Simulation summary

compound & symmetry & case & theory & remark & result \\
\hline
beta-Ga2O3 & C2/m & F on O's site next to Zn on Ga's site, in its lowest form at each charge & HSEsol & not checked against measurements & relaxation volume for q = +1, E_F at the VBM 4.6 Å3; trace of the relaxation volume tensor for q = +1, E_F at the CBM 11.8 Å3 \\
m-ZrO2 & - & nearest-neighbor La_Zr–Ta_Zr pair, energetically preferred configuration in each charge state & DFT (r2SCAN) & not checked against measurements & relaxation volume for q = -1, E_F at the VBM 11.0 Å3; trace of the relaxation volume tensor for q = -1, E_F at the CBM 10.9 Å3 \\
CaSi2 & R-3m & interstitial N next to a vacancy of Ca, in a hole beside the vacant site & DFT (r2SCAN) & probably only metastable against splitting into two defects & defect relaxation volume (192-site supercell) 0.4 Å3; minimum interatomic distance between the defect atom and Si 1.78 Å; N–vacancy-centre distance 4.00 Å; Bader charge on the N point-defect atom -2.32 e \\
W5Si3 & I4/mcm & O at a vacancy of W near W on Si's site, replacing one 8h Si atom & DFT (r2SCAN) & - & defect relaxation volume (192-site supercell) 1.9 Å3; minimum interatomic distance between the defect atom and W 2.00 Å; Bader charge on the O point-defect atom -1.20 e \\
orthorhombic RhSi & #62 & iodine trapped by the rhodium vacancy, I coordinated by 5 Rh and 5 Si, one Si displaced from its lattice site onto the Rh sublattice & DFT (r2SCAN) & rough, from a coarse k-mesh & trace of the relaxation volume tensor 15.5 Å3 \\
AlN & - & nearest-neighbor Mg_Al–Mg_Al pair, energetically preferred configuration in each charge state & DD-r2SCAN & not checked against measurements & relaxation volume for q = +1, E_F at the VBM 11.3 Å3; trace of the relaxation volume tensor for q = +1, E_F at the CBM 18.3 Å3; ∂E^f/∂ε_biax, (001) plane, tensile ε > 0, q = +1, E_F = VBM -187 meV/%; rate of change of the formation energy with uniaxial-stress tensile strain along [100], q = +1, Fermi energy at the valence band edge, lowest value over orientations -104 meV/%; maximum strain derivative of the defect formation energy over orientations, uniaxial tension along [100], charge state +1, Fermi level at the VBM -41 meV/% \\
Si & - & nearest-neighbor Pt_Si–F_i pair, energetically preferred configuration in each charge state & DD-r2SCAN & - & relaxation volume in charge state 0 11.1 Å3; (dE_f/dε_∥)_min over orientations, (001) biaxial strain, tension positive, q = 0 -131 meV/%; upper bound over defect orientations of the formation energy change per unit tensile biaxial strain in the (001) plane, defect charge 0 2 meV/%; strain derivative of the defect formation energy for uniaxial stress along [110] (tensile strain positive), charge state 0, minimum over defect orientations -133 meV/%; dE_f/dε for uniaxial stress ∥ [110] (ε > 0 in tension, q = 0, max. over orientations) 10 meV/% \\
C-type Sc2O3 & - & nearest-neighbor Al_Sc–Zr_Sc pair, energetically preferred configuration in each charge state & hybrid DFT (HSE06) & not checked against measurements & relaxation volume for q = -1, E_F at the VBM -2.4 Å3; trace of the relaxation volume tensor for q = -1, E_F at the CBM -3.7 Å3; min. slope of formation energy vs. (001) biaxial tensile strain across orientational variants of the defect, q = -1, E_F = VBM 23 meV/%; maximum dE_f/dε over defect orientations for biaxial tensile strain in the (001) plane, q = -1, E_F at the VBM 39 meV/%; rate of change of the formation energy with uniaxial-stress tensile strain along [110], q = -1, Fermi energy at the valence band edge, lowest value over orientations -17 meV/%; maximum strain derivative of the defect formation energy over orientations, uniaxial tension along [110], charge state -1, Fermi level at the VBM 34 meV/% \\
m-HfO2 & - & nearest-neighbor S_O–S_O pair, energetically preferred configuration in each charge state & DD-r2SCAN & not checked against measurements & relaxation volume for q = +2, E_F at the VBM 6.1 Å3; trace of the relaxation volume tensor for q = +2, E_F at the CBM 8.6 Å3; ∂E^f/∂ε_biax, (001) plane, tensile ε > 0, q = +2, E_F = VBM -409 meV/%; dE^f/dε under [100] uniaxial tension, charge state +2, E_F = E_V 12 meV/% \\
Si2N2O & Cmc21 & F on O's site next to F on O's site, in its lowest form at each charge & DD-r2SCAN & the pair may not be bound; not checked against measurements & relaxation volume for q = +2, E_F at the VBM -2.0 Å3; trace of the relaxation volume tensor for q = +2, E_F at the CBM 18.2 Å3; ∂E^f/∂ε_biax, (001) plane, tensile ε > 0, q = +2, E_F = VBM 78 meV/%; dE^f/dε under [100] uniaxial tension, charge state +2, E_F = E_V 116 meV/% \\
cubic Y2O3 & - & nearest-neighbor Ge_Y–Si_Y pair, energetically preferred configuration in each charge state & DFT (r2SCAN) & not checked against measurements & relaxation volume for q = +2, E_F at the VBM -23.1 Å3; trace of the relaxation volume tensor for q = +2, E_F at the CBM -14.4 Å3; min. slope of formation energy vs. (001) biaxial tensile strain across orientational variants of the defect, q = +2, E_F = VBM 104 meV/%; maximum dE_f/dε over defect orientations for biaxial tensile strain in the (001) plane, q = +2, E_F at the VBM 300 meV/%; rate of change of the formation energy with uniaxial-stress tensile strain along [110], q = +2, Fermi energy at the valence band edge, lowest value over orientations -14 meV/%; maximum strain derivative of the defect formation energy over orientations, uniaxial tension along [110], charge state +2, Fermi level at the VBM 136 meV/% \\
tetragonal ZrSiO4 & #141 & nearest-neighbor N_O–Y_Zr pair, energetically preferred configuration in each charge state & hybrid DFT (HSE06) & not checked against measurements & relaxation volume in charge state 0 11.1 Å3 \\
rhombohedral perovskite LaAlO3 & - & nearest-neighbor Mg_Al–Si_Al pair, energetically preferred configuration in each charge state & hybrid DFT (HSE06) & rough, as the host's stress is far from linear; not checked against measurements & relaxation volume in charge state 0 2.3 Å3; slope of the defect formation energy versus biaxial strain in the (001) plane (tensile positive) for charge state 0 -49 meV/%; strain derivative of the defect formation energy for uniaxial stress along [100] (tensile strain positive), charge state 0, minimum over defect orientations -17 meV/%; dE_f/dε for uniaxial stress ∥ [100] (ε > 0 in tension, q = 0, max. over orientations) -1 meV/% \\
trigonal Ni2Al3 & #164 & I_i, I in another low-energy site, 6×Al + 4×Ni coordination, host Al and Ni moved off the lattice sites, 0.71 Å away from the nearest ideal Al site & DFT (r2SCAN) & rough, from a coarse k-mesh & trace of the relaxation volume tensor 19.1 Å3 \\
4H-SiC & P63mc & Si on C's site next to interstitial H, in its lowest form at each charge & hybrid DFT (HSE06) & not checked against measurements & relaxation volume for q = -1, E_F at the VBM 18.1 Å3; trace of the relaxation volume tensor for q = -1, E_F at the CBM 17.8 Å3; ∂E^f/∂ε_biax, (001) plane, tensile ε > 0, q = -1, E_F = VBM -418 meV/%; rate of change of the formation energy with uniaxial-stress tensile strain along [100], q = -1, Fermi energy at the valence band edge, lowest value over orientations -168 meV/%; maximum strain derivative of the defect formation energy over orientations, uniaxial tension along [100], charge state -1, Fermi level at the VBM -164 meV/% \\
HfZrO4 & Pc & Ga on Hf's site next to Ti on Hf's site, an ordered alloy, in its lowest form at each charge & DD-r2SCAN & the pair may not be bound; not checked against measurements & relaxation volume for q = -3, E_F at the VBM 5.1 Å3; trace of the relaxation volume tensor for q = -3, E_F at the CBM -1.4 Å3 \\
cubic diamond (C) & - & nearest-neighbor Be_C–Mg_C pair, energetically preferred configuration in each charge state & DFT (r2SCAN) & - & relaxation volume for q = -2, E_F at the VBM 11.4 Å3; trace of the relaxation volume tensor for q = -2, E_F at the CBM 9.7 Å3; ∂E^f/∂ε_biax, (001) plane, tensile ε > 0, q = -2, E_F = VBM -572 meV/%; rate of change of the formation energy with uniaxial-stress tensile strain along [110], q = -2, Fermi energy at the valence band edge, lowest value over orientations -361 meV/%; maximum strain derivative of the defect formation energy over orientations, uniaxial tension along [110], charge state -2, Fermi level at the VBM -204 meV/% \\
bcc Fe & #229 & Cr_Fe & DFT-PBEsol & the same calculation in RPBE missed its lab check & trace of the relaxation volume tensor 1.4 Å3; formation energy sensitivity to equibiaxial tensile strain in the (110) plane, ∂E_form/∂ε -24 meV/%; strain derivative of the defect formation energy under uniaxial tension along [100] -6 meV/% \\
cubic In2O3 & - & nearest-neighbor N_O–Ti_In pair, energetically preferred configuration in each charge state & DFT (r2SCAN) & not checked against measurements & relaxation volume in charge state 0 -6.4 Å3; (dE_f/dε_∥)_min over orientations, (001) biaxial strain, tension positive, q = 0 60 meV/%; upper bound over defect orientations of the formation energy change per unit tensile biaxial strain in the (001) plane, defect charge 0 73 meV/%; strain derivative of the defect formation energy for uniaxial stress along [110] (tensile strain positive), charge state 0, minimum over defect orientations 16 meV/%; dE_f/dε for uniaxial stress ∥ [110] (ε > 0 in tension, q = 0, max. over orientations) 28 meV/% \\
anatase TiO2 & - & Ca_i, in the most stable geometry along its diffusion pathway & DFT-PBEsol & a rival form or path lies close; not checked against measurements & relaxation volume for q = +2, E_F at the VBM 15.2 Å3; trace of the relaxation volume tensor for q = +2, E_F at the CBM 12.8 Å3 \\
ZnO & - & nearest-neighbor N_O–Sn_Zn pair, energetically preferred configuration in each charge state & hybrid DFT (HSE06) & not checked against measurements & relaxation volume for q = +1, E_F at the VBM 9.2 Å3; trace of the relaxation volume tensor for q = +1, E_F at the CBM 11.8 Å3; ∂E^f/∂ε_biax, (001) plane, tensile ε > 0, q = +1, E_F = VBM -110 meV/%; rate of change of the formation energy with uniaxial-stress tensile strain along [100], q = +1, Fermi energy at the valence band edge, lowest value over orientations -32 meV/%; maximum strain derivative of the defect formation energy over orientations, uniaxial tension along [100], charge state +1, Fermi level at the VBM -29 meV/% \\
orthorhombic IrSi & #62 & interstitial phosphorus (P_i) diffusion, kick-out ground state P_Si, highest-energy saddle point along [010], nearest neighbours of P: 5 Ir, 3 Si, Si host atoms displaced from lattice positions & DFT (r2SCAN) & rough, from a coarse k-mesh & trace of the relaxation volume tensor 15.5 Å3 \\
rutile GeO2 & #136 & Pt_Ge, energetically preferred configuration in each charge state & DD-r2SCAN & not checked against measurements & relaxation volume for q = +1, E_F at the VBM 4.3 Å3; trace of the relaxation volume tensor for q = +1, E_F at the CBM 12.7 Å3 \\
cuprite Cu2O & - & nearest-neighbor Cl_O–Cl_O pair, energetically preferred configuration in each charge state & DD-r2SCAN & not checked against measurements & relaxation volume for q = -1, E_F at the VBM -7.2 Å3; trace of the relaxation volume tensor for q = -1, E_F at the CBM -10.5 Å3 \\